Calculated properties

At the r2SCAN+rVV10 level, a Cl atom (bonded to Ta; Cl-Ta 2.36 Å) of intact adsorbed TaCl5 on bare α-Al2O3(0001) (coverage 0.73 per nm²) shows a height above the topmost non-hydrogen atom of the adsorbate-free surface of 2.3 angstrom.

According to r²SCAN, an In atom (bonded to 5 O; 3.04 Å from the defect) at interstitial H (charge -1; as a hydroxyl; nearest metals Ga at 2.3 Å, Zn at 2.4 Å, In at 2.6 Å, Zn at 2.9 Å and In at 3.0 Å) in InGaZnO4 (amorphous, low density, 4.75 g/cm³) (remark: such values missed their lab check, which had only other elements; a learned potential made the glass; metals trap two of the electrons, and in HSE06 such forms are almost never as stable as charge +1) has a nuclear quadrupole interaction constant C_Q(¹¹⁵In) of -145 MHz and an electric field gradient asymmetry parameter of 0.30.